cubic Y2O3 [Ia-3], Hf on Y's site next to N on O's site, in its lowest form at each charge by DD-r2SCAN (remark: the supercell may bias an open shell's anisotropy; not checked against measurements) → minimum dE_f/dε over defect orientations for biaxial tensile strain in the (001) plane, q = +1, E_F at the VBM 47 meV/%, maximum dE_f/dε over defect orientations for biaxial tensile strain in the (001) plane, q = +1, E_F at the VBM 54 meV/%, dE_f/dε for uniaxial stress ∥ [110] (ε > 0 in tension, q = +1, E_F = E_VBM, min. over orientations) -1 meV/%, max. dE_f/dε over orientations (uniaxial stress ∥ [110], tensile ε > 0, q = +1, E_F = E_VBM) 39 meV/%
alpha-aluminum oxide [R-3c], Zn-Zn pair (Zn_Al–Zn_Al), in its lowest form at each charge by DFT-HSE06 (remark: the supercell may bias an open shell's anisotropy; not checked against measurements) → strain derivative of the formation energy in charge state 0 under tensile biaxial strain in the (001) plane -256 meV/%, lowest slope of formation energy vs. tensile strain among defect orientations, uniaxial stress along [100], charge 0 -106 meV/%, maximum ∂E_form/∂ε over orientations, uniaxial tension along [100] with lateral relaxation, charge state 0 -73 meV/%
baddeleyite-type hafnia, Sn-Y pair (Sn_Hf–Y_Hf), in its lowest form at each charge by DFT-HSE06 (remark: the supercell may bias an open shell's anisotropy; not checked against measurements) → strain derivative of the formation energy in charge state 0 under tensile biaxial strain in the (001) plane -90 meV/%, strain derivative of the defect formation energy under uniaxial tension along [100], charge state 0 -25 meV/%
cubic scandia [Ia-3], Al-vacancy pair (Al_Sc–V_Sc), in its lowest form at each charge by DD-r2SCAN (remark: the supercell may bias an open shell's anisotropy; not checked against measurements) → min. slope of formation energy vs. (001) biaxial tensile strain across orientational variants of the defect, charge 0 46 meV/%, maximum dE_f/dε over defect orientations for biaxial tensile strain in the (001) plane, charge state 0 84 meV/%, lowest slope of formation energy vs. tensile strain among defect orientations, uniaxial stress along [110], charge 0 -24 meV/%, maximum ∂E_form/∂ε over orientations, uniaxial tension along [110] with lateral relaxation, charge state 0 89 meV/%
beta-gallium(III) oxide [C2/m], Li-Ti pair (Li_Ga–Ti_Ga), in its lowest form at each charge by DFT-HSE06 (remark: the supercell may bias an open shell's anisotropy; not checked against measurements) → change in formation energy per unit tensile biaxial strain in the (001) plane for charge state +1 with the Fermi level at the valence band maximum -132 meV/%, formation energy change per unit tensile strain under [100] uniaxial stress, q = +1, E_F at the valence band maximum -83 meV/%
alpha-quartz SiO2 [P3221], C on Si's site next to Hf on Si's site, in its lowest form at each charge by DFT-r2SCAN (remark: the supercell may bias an open shell's anisotropy; not checked against measurements) → change in formation energy per unit tensile biaxial strain in the (001) plane for charge state +1 with the Fermi level at the valence band maximum -85 meV/%, dE_f/dε for uniaxial stress ∥ [100] (ε > 0 in tension, q = +1, E_F = E_VBM, min. over orientations) -44 meV/%, max. dE_f/dε over orientations (uniaxial stress ∥ [100], tensile ε > 0, q = +1, E_F = E_VBM) -17 meV/%
monoclinic ZrO2 [P21/c], La on Zr's site next to Ta on Zr's site, in its lowest form at each charge by DFT-HSE06 (remark: the supercell may bias an open shell's anisotropy; not checked against measurements) → change in formation energy per unit tensile biaxial strain in the (001) plane for charge state -1 with the Fermi level at the valence band maximum -229 meV/%, formation energy change per unit tensile strain under [100] uniaxial stress, q = -1, E_F at the valence band maximum -98 meV/%
sinoite (disilicon dinitride oxide), substitutional vanadium on the Si site, in its lowest form at each charge by DFT-HSE06 (remark: the supercell may bias an open shell's anisotropy; not checked against measurements) → strain derivative of the formation energy in charge state 0 under tensile biaxial strain in the (001) plane -119 meV/%, strain derivative of the defect formation energy under uniaxial tension along [100], charge state 0 -68 meV/%
rock-salt magnesium oxide, N-N pair (N_O–N_O), in its lowest form at each charge by DFT-HSE06 (remark: the supercell may bias an open shell's anisotropy; not checked against measurements) → minimum dE_f/dε over defect orientations for biaxial tensile strain in the (001) plane, q = +3, E_F at the VBM -344 meV/%, maximum dE_f/dε over defect orientations for biaxial tensile strain in the (001) plane, q = +3, E_F at the VBM -300 meV/%, dE_f/dε for uniaxial stress ∥ [110] (ε > 0 in tension, q = +3, E_F = E_VBM, min. over orientations) -200 meV/%, max. dE_f/dε over orientations (uniaxial stress ∥ [110], tensile ε > 0, q = +3, E_F = E_VBM) -129 meV/%
rutile tin dioxide, Sb-Zn pair (Sb_Sn–Zn_Sn), in its lowest form at each charge by HSEsol (remark: the supercell may bias an open shell's anisotropy; not checked against measurements) → change in formation energy per unit tensile biaxial strain in the (001) plane for charge state +1 with the Fermi level at the valence band maximum 13 meV/%, dE_f/dε for uniaxial stress ∥ [100] (ε > 0 in tension, q = +1, E_F = E_VBM, min. over orientations) -3 meV/%, max. dE_f/dε over orientations (uniaxial stress ∥ [100], tensile ε > 0, q = +1, E_F = E_VBM) 9 meV/%